Computed values

When the (110) surface of HfPdAgAl (space group F-43m) (11.4 Å film) is calculated with r²SCAN, the surface energy is 1.49 J/m^2. When the (001) facet of dibarium trisilicate (Ba2Si3O8) (space group P2_1/c, No. 14) (13.9 Å film) is calculated with r²SCAN, the surface energy is 1.17 J/m^2. We ran r²SCAN on the (001) facet of YRe4Si2 (space group P4_2/mnm, No. 136) (10.3 Å film) and found that its surface energy is 2.91 J/m^2. When the (11-20) facet of CdHg2Zn2Se5 (space group R3m, No. 160) (6.3 Å film) is calculated with GGA-PBEsol, the surface energy is 0.29 J/m^2. When the (110) facet of Y5Zn (space group P4/mmm, No. 123) (10.0 Å film) is calculated with vdW-DF-C09 (remark: doubtful: it includes the strain energy of another functional's geometry), the surface energy is 1.33 J/m^2. When the (11-20) surface of NaBeP (space group P-6m2) (20.1 Å film) is calculated with HSE, the surface energy is 0.97 J/m^2. We ran vdW-DF on the (100) facet of WRhPtNi (space group I-4m2, No. 119) (3.8 Å film) (remark: doubtful: it includes the strain energy of another functional's geometry) and found that its surface energy is 2.35 J/m^2. When the (010) facet of SrCaPdGa (space group Amm2, No. 38) (10.9 Å film) is calculated with r²SCAN, the surface energy is 0.77 J/m^2. When the (100) facet of Mg5HfAu6 (space group C2/m, No. 12) (13.9 Å film) is calculated with GGA-PBEsol, the surface energy is 0.92 J/m^2. We ran r2SCAN+SOC on the (010) facet of La5IrGa2 (space group Pbam, No. 55) (6.0 Å film) (remark: doubtful: it includes the strain energy of another functional's geometry) and found that its surface energy is 0.83 J/m^2. We ran HSE on the (110) facet of Hf3CuC (space group Cmcm, No. 63) (12.6 Å film) (remark: doubtful: it includes the strain energy of another functional's geometry) and found that its surface energy is 2.41 J/m^2. When the (101) facet of PdNi2Al3 (space group P4/mmm, No. 123) (5.5 Å film) is calculated with GGA-PBEsol, the surface energy is 2.14 J/m^2. We ran PET-OMat-S (machine-learned potential) on the (001) facet of Ti3W (space group Cmcm, No. 63) (4.4 Å film) and found that its surface energy is 1.68 J/m^2. We ran HSE on the (010) facet of Ca2AlBiO6 (space group P2_1/c, No. 14) (8.4 Å film) and found that its surface energy is 1.29 J/m^2. We ran GGA-PBEsol on the (100) surface of MoIr8 (space group I4/mmm) (4.1 Å film) and found that its surface energy is 3.33 J/m^2. We ran optB88-vdW on the (010) facet of Cd2Hg2ZnS5 (space group Cm, No. 8) (8.1 Å film) (remark: doubtful: it includes the strain energy of another functional's geometry) and found that its surface energy is 0.46 J/m^2. We ran r²SCAN on the (11-20) facet of SrHOBr (space group P6_3mc, No. 186) (6.2 Å film) and found that its surface energy is 0.45 J/m^2. When the (110) facet of half-Heusler MgPdSb (6.6 Å film) is calculated with SevenNet-l3i5 (machine-learned potential), the surface energy is 0.69 J/m^2. We ran GGA-PBEsol on the (100) facet of SrCo2Ga2 (space group P4/nmm, No. 129) (10.4 Å film) and found that its surface energy is 1.24 J/m^2. We ran HSE on the (010) facet of Y6P5As (space group C2/m, No. 12) (6.0 Å film) (remark: doubtful: it includes the strain energy of another functional's geometry) and found that its surface energy is 1.74 J/m^2. We ran CHGNet 0.3.0 (machine-learned potential) on the (100) surface of Sn5SSe4 (space group I4/mmm) (4.2 Å film) and found that its surface energy is 0.10 J/m^2. When the (101) facet of Hf3Fe2In (space group P4/mmm, No. 123) (11.7 Å film) is calculated with optB86b-vdW (remark: doubtful: it includes the strain energy of another functional's geometry), the surface energy is 2.23 J/m^2. We ran SOGGA on the (111) surface of Sc6Ga2N (space group Fm-3m) (5.0 Å film) (remark: doubtful: it includes the strain energy of another functional's geometry) and found that its surface energy is 1.50 J/m^2. When the (10-10) facet of La2Cu3Ga6 (space group P-62m, No. 189) (6.6 Å film) is calculated with HSE (remark: doubtful: it includes the strain energy of another functional's geometry), the surface energy is 1.21 J/m^2.